Simulation summary

Compound & Symmetry & Case & Functional & Remark & Work function φ [eV] \\
\hline
AgPt & - & (10$\bar{1}$1)-oriented slab, ~9 Å thick ({20-21} of the parent hexagonal lattice) & hybrid DFT (HSE06) & - & 4.50 \\
SrCoGe2 & R-3m & (11-20) surface, 6.0 Å film & DFT (PBEsol) & - & 3.58 \\
SnNi$_{2}$Y$_{2}$ & - & (010)-oriented slab, with a thickness of about 11 Å & DFT (PBEsol) & - & 3.94 \\
NpOI & P4/nmm, no. 129 & nanosheet, 2L & r²SCAN+D3(BJ) & doubtful & 3.84 \\
TcSr$_{2}$O$_{4}$ & - & (001)-oriented slab, ~13 Å thick, outermost Sr replaced by Ba & DFT (r2SCAN) & - & 1.16 \\
TaHf$_{5}$C$_{6}$ & - & (010)-oriented slab, around 15 Å thick, {110} surface in the parent cubic setting, substitutional Si on the outermost C sites & DFT (r2SCAN) & - & 4.85 \\
Rh$_{3}$Ti(0001) surface & P6$_{3}$/mmc, no. 194 & d$_{slab}$ = 10.8 Å & rev-vdW-DF2 & - & 5.00 \\
Cu$_{9}$Ca$_{2}$Sr(100) surface & C2/m, no. 12 & d$_{slab}$ = 8.4 Å & hybrid DFT (HSE06) & - & 3.21 \\
Mg4RhNi & P4/mmm & (110) surface, 11.0 Å film & DFT (r2SCAN) & - & 4.04 \\
Pd$_{2}$HfSi$_{2}$(100) surface & I4/mmm, no. 139 & d$_{slab}$ = 7.8 Å & WC & - & 4.73 \\
ZrIr6Al5 & Cmmm & (010) surface, 18.8 Å film & DFT (r2SCAN) & - & 5.07 \\
AgPd$_{2}$Ti$_{2}$ & - & (100)-oriented slab, thickness: approx. 15 Å, indexing: ordered cell, substitution: Au for outermost Pd & HISS & doubtful & 3.79 \\
AlNaSi(100) surface & P4/nmm, no. 129 & d$_{slab}$ = 10.3 Å & DFT (PBEsol) & - & 3.62 \\
La3Zn2Al & - & (110) film, about 13 Å thick & optPBE-vdW & - & 3.27 \\
Mo$_{2}$TiZr$_{3}$N$_{6}$(100) surface & C2/m, no. 12 & d$_{slab}$ = 15.5 Å & HSE03 & - & 3.95 \\
ZrScSe(100) surface & P4/nmm, no. 129 & d$_{slab}$ = 11.3 Å & DFT (PBEsol) & - & 3.40 \\
CuPt$_{3}$Mn(001) surface & Cmcm, no. 63 & d$_{slab}$ = 5.8 Å & DFT (r2SCAN) & not the ground state & 5.03 \\
Ni$_{2}$CoV$_{3}$Si$_{3}$(11$\bar{2}$0) surface & P3m1, no. 156 & d$_{slab}$ = 5.6 Å & DFT (PBEsol) & - & 4.55 \\
Sc$_{2}$TeS(11$\bar{2}$0) surface & P6$_{3}$/mmc, no. 194 & d$_{slab}$ = 3.8 Å & r²SCAN+SOC & - & 3.77 \\
AlCu$_{3}$Ni$_{4}$(100) surface & I4/mmm, no. 139 & d$_{slab}$ = 7.2 Å & hybrid DFT (HSE06) & - & 4.65 \\
Au$_{2}$CaSi$_{2}$(100) surface & I4/mmm, no. 139 & d$_{slab}$ = 10.8 Å & DFT (PBEsol) & - & 4.35 \\
TiZr$_{2}$N(11$\bar{2}$0) surface & P6$_{3}$/mmc, no. 194 & d$_{slab}$ = 6.3 Å & hybrid DFT (HSE06) & - & 2.99 \\
SnMn(10$\bar{1}$1) surface & P6/mmm, no. 191 & d$_{slab}$ = 4.2 Å & PBEsol+SOC & - & 4.05 \\
ZnTiZr$_{4}$(101) surface & P4/mmm, no. 123 & d$_{slab}$ = 9.0 Å & DFT (PBEsol) & - & 3.49 \\